## rhombohedral LaAlO3(01-12) with an In2S3(001) overlayer
r2SCAN+rVV10 results
minimum distance across the interface d_min: 2.04 Å

## Ca2Sn(001)/cubic ZnS(100)
r2SCAN+rVV10 with HSE06 band edges results
valence band step from ZnS to Ca2Sn: 2.51 eV
conduction band step from ZnS to Ca2Sn: -0.51 eV

## CsHgF3(100) with an AgBr(100) overlayer
r2SCAN+rVV10 results
work of separation W_sep: 0.59 J/m^2
minimum distance across the interface d_min: 2.53 Å
dipole potential step across the interface: 0.12 eV

## BaO2(001) with a Ta3N5(110) overlayer
r2SCAN+rVV10 results
work of separation W_sep: 0.77 J/m^2
minimum distance across the interface d_min: 1.82 Å
dipole potential step across the interface: 1.17 eV